First-principles data

intermetallic Ti5W3In2 in Pmmm was studied in r2SCAN meta-GGA, where its volume equals 17.1 Å³ per atom.
Within r2SCAN meta-GGA, intermetallic V3In2Sn5 in C2/m is found to have a volume of 24.0 Å³ per atom.
the titanium iridium oxide TiIr3O8 in P2 was studied in DFT (PBEsol), where its volume equals 10.4 Å³ per atom.
Within r²SCAN+rVV10, the strontium holmium telluride SrHo2Te4 in P2/m is found to have a volume of 35.9 Å³ per atom.
Co2Au2Se5 in P2/m was studied in r²SCAN+rVV10, where its volume equals 19.9 Å³ per atom.
Within r²SCAN+U, Ti2RuO6 in P-421m is found to have a volume of 10.5 Å³ per atom.
Within r²SCAN+U, the manganese iron oxide Mn7Fe16O32 in P-1 is found to have a volume of 11.1 Å³ per atom.
the nickel gallium arsenide Ni3Ga2As in Pmn21 was studied in r2SCAN meta-GGA, where its volume equals 13.3 Å³ per atom.
Within r²SCAN+rVV10, the iron gallium oxide FeGa3O6 in R3m is found to have a volume of 10.7 Å³ per atom.
Within r2SCAN meta-GGA, FePd in I41/amd is found to have a volume of 13.8 Å³ per atom.
Mg2O(CN2) in P-3m1 was studied in r²SCAN+rVV10, where its volume equals 10.0 Å³ per atom.
Within r²SCAN+U, Ru2VO4F2 in C2/m is found to have a volume of 12.1 Å³ per atom.